crystal & space group & theory & result \\
\hline
monoclinic Ni$_2$RhTe$_2$ & P2$_1$/m, monoclinic & r²SCAN & maximum integrated spin magnetization within an atomic sphere 0.41 μB \\
CsAcHgTe3 & Cmcm & r2SCAN+rVV10 & barycentre of the filled part of the Ac 5f band referenced to the valence band edge E$_v$ -2.22 eV; Te 5s electron count per atom (filled states) 1.8; barycentre of the filled part of the Te 5s band referenced to the valence band edge E$_v$ -10.15 eV; Te 5p electron count per atom (filled states) 4.7; barycentre of the filled part of the Te 5p band referenced to the valence band edge E$_v$ -1.37 eV \\
orthorhombic Cs$_2$RbInAs$_2$ & Ibam, orthorhombic & r2SCAN + SOC & VB spin splitting 0.00 meV; k-linear spin-splitting coefficient of the valence band 0.00 eV Å; conduction-band spin splitting 0.00 meV; spin-splitting parameter α of the conduction band 0.00 eV Å \\
cubic Cs$_2$LiAmCl$_6$ & Fm$\bar{3}$m, cubic & r2SCAN+rVV10 & average partial charge on cesium by Bader partitioning 0.88 e; average partial charge on lithium by Bader partitioning 0.92 e; average partial charge on americium by Bader partitioning 1.99 e; average partial charge on chlorine by Bader partitioning -0.78 e \\
monoclinic La$_5$Sn$_2$ & C2/c, monoclinic & r²SCAN & average QTAIM atomic volume of La 30.9 Å^3; average QTAIM atomic volume of Sn 40.9 Å^3 \\
hexagonal Nb$_2$Fe$_3$Ru & P6$_3$/mmc, hexagonal & r²SCAN & slope of ln(magnetic moment) vs. ln(volume) 1.46; bulk modulus under hydrostatic loading 185 GPa \\
orthorhombic PdIn$_5$ & Pmma, orthorhombic & r²SCAN & reflectance at 450 nm 80 %; reflectance at 550 nm 80 %; reflectance at 633 nm 80 %; reflectance at 650 nm 80 % \\
cubic Pt$_3$Bi$_2$Se$_2$ & I2$_1$3, cubic & r²SCAN & ε$_2$ at 0.5 eV excluding the intraband (Drude) term 48; ε$_2$ at 0.75 eV excluding the intraband (Drude) term 36; ε$_2$ at 1 eV excluding the intraband (Drude) term 38; ε$_2$ at 1.25 eV excluding the intraband (Drude) term 25; ε$_2$ at 1.5 eV excluding the intraband (Drude) term 23; ε$_2$ at 2 eV excluding the intraband (Drude) term 18 \\